Simulation summary

GeBi2Sb2Te7 (P3m1), neutral Te-on-Bi antisite (site 2 of 2), 36-atom cell, from the pure elements by r2SCAN (remark: doubtful: it includes the strain energy of another functional's geometry) → defect formation energy 1.51 eV
MgCdZnS₂O (Cmc2₁) by PBE → ρ 4.110 g/cm3, mean distance to the closest neighbouring atom 2.246 Å, lattice parameter a 3.811 Å, cell parameter along the b axis 20.23 Å, lattice constant c 5.917 Å, average distance d_avg from O to the 4 nearest atoms 2.057 Å
Ta-Nb compound TaNb (Cmmm), (010) slab, 18.6 Å thick by PBEsol → surface energy per unit area 2.44 J/m2
Li-Rh-Ga compound Li₂RhGa (F4̄3m), neutral Va_Li (next to 4 Li and 4 Rh), 32 atoms per supercell, pure elements as reference by PBE (remark: doubtful: it includes the strain energy of another functional's geometry) → defect formation energy 0.92 eV
In₂WO₆ (indium tungsten oxide) (P4₂/mnm), (001) slab, 19.3 Å thick by PBE → theoretical lowest direct bandgap 1.317 eV
(001) KO₄I surface (I4₁/a), 13.0 Å thick by PBE → mean distance to the closest neighbouring atom 1.978 Å, height difference between the highest and lowest nuclei in the film 11.76 Å, closest atom–atom distance 1.794 Å
(112̄0) InAl₂BP₄ surface (P3m1), 9.4 Å thick by PBEsol → theoretical band gap 0.87 eV
Ga-Al compound GaAl (R3̄m), Sn_Ga, 6.25% Sn doping by PBE (remark: doubtful: the k-mesh, or the interpolation on it, may be too coarse) → density of states N(E) averaged over approximately EF ± 0.4 eV 0.404 states/eV per atom
CsCaH₃ (cesium calcium hydride) (R3̄m), neutral Va_H, (111) biaxial strain ε = -1% (indexed on the ordered crystal's axes), 45 atoms per cell by r2SCAN → net spin magnetisation per cell 1 μB, maximum site-projected spin moment 0.033 μB
Ba-Al compound BaAl₄ (I4/mmm), neutral Va_Ba, 45-atom supercell by r2SCAN → density of states N(E) averaged over approximately EF ± 0.4 eV 0.259 states/eV per atom
BaPbO₃ (barium lead oxide) (Imma), neutral Va_Pb, 30-atom supercell by PBEsol → average outward relaxation of the first-neighbor shell around the defect 0.100 Å, maximum change in position of a host atom 0.262 Å
Nb₂HfO₆ (niobium hafnium oxide) (P4₂/mnm), (001) slab, 13.4 Å thick by HSE06 (remark: doubtful: the cells may differ in a second way, such as a distortion that only some of them made, so their differences needn't come from the stated change) → theoretical band gap 0.00 eV
Fe-Pt-Ni-Ag compound Fe₃Pt₆NiAg₂ (C2/m) by WC (remark: doubtful: it includes the strain energy of another functional's geometry) → mixing energy relative to FePt₂Ni and FePt₂Ag in the P4/mmm structure 8.289 meV atom⁻¹
Hf₄N₃ (hafnium nitride) (I4/mmm), Bi_Hf (5-fold site), 12.5% Bi doping by PBEsol → density of states N(E) averaged over approximately EF ± 0.4 eV 0.481 states/eV per atom
K₄ZnCd₃O₆ (potassium zinc cadmium oxide) (P1) by HSE06 → theoretical band gap 2.18 eV
(101̄1) ilmenite-type LiNbO₃ surface, 8.7 Å thick by rev-vdW-DF2 → ionization potential (IP) 7.61 eV